Calculated properties

| compound | case | method | remark | ΔE_seg of the lowest-energy segregation site vs. the most stable bulk Ir site (negative = favourable) [eV] |
|---|---|---|---|---|
| Ti-decorated Σ9 (114)[1-10] symmetric tilt grain boundary in fcc Ir | 0.8 solute atoms/nm² | RPBE | the same calculation in r2SCAN missed its lab check; a lower structure may exist | -0.42 |